Simulation summary

When YSeF [R-3m] is calculated with HSE06, the computed minimum vertical gap between the valence and conduction bands is 3.46 eV, the computed Eg^SOC is 2.42 eV and the computed lowest direct energy gap with spin–orbit effects is 3.39 eV.

When LaFeGa4 [Pmma] is calculated with r²SCAN, the elastic tensor component C11 is 135 GPa, the elastic tensor component C12 is 51.8 GPa, the elastic tensor component C13 is 39.9 GPa, the elastic tensor component C22 is 125 GPa, the elastic tensor component C23 is 55.3 GPa and the elastic tensor component C33 is 125 GPa.